YVO3 in Pnma (element: V) was studied in PBEsol+U+V (U and V by linear response), where its PBEsol+U+V max. site moment equals 1.54 μ_B. Within PBEsol+U+V (U and V by linear response), TmCrO4 in I41/amd (element: Cr) (remark: 4f moments left out) is found to have a PBEsol+U+V max. site moment of 0.85 μ_B. SnV3O9 in P-1 (element: V) was studied in PBEsol+U+V (U and V by linear response), where its PBEsol+U+V max. site moment equals 0.69 μ_B. Ba3V2O7 in I4/mmm (element: V) was studied in PBEsol+U+V (U and V by linear response), where its PBEsol+U+V max. site moment equals 0.81 μ_B.